Computed values

## BaAg2GeSi (space group Fmm2)
MS1 results
density of states within about 0.4 eV of the Fermi energy: 0.365 states/eV per atom

## HfTiZr6Pd4 (space group I4mm)
optB86b-vdW results
density of states within about 0.4 eV of the Fermi energy: 0.765 states/eV per atom

## Mg6SO3Se2 (space group P1), at 3 gigapascals
r2SCAN+D3(BJ)-ATM results
⟨ε∞⟩: 4.240
n∞ (orientational average): 2.059

## ZrTiGe2Si2 (space group C2/m)
HSE06 results
density of states within about 0.2 eV of the Fermi energy: 0.378 states/eV per atom